Calculated properties

PBEsol predicts that LaInOSe2 in P4/nmm has a V/N of 22 A^3/atom. PET-OMat-S (machine-learned potential) gives Co3CuNi in Cm a V/N of 11 A^3/atom. r2SCAN+D3(BJ) gives 1T-HfTe2 in P-3m1 a V/N of 31 A^3/atom. PET-OMat-S (machine-learned potential) predicts that Ti2MnRh2AuAlGa in I212121 has a V/N of 14 A^3/atom.